Computed values

Q: What does SevenNet-0 (machine-learned potential) give for Cs$_{2}$PbO$_{3}$ in Cmcm, No. 63?
A: The V/N is 23.6 Å³ per atom.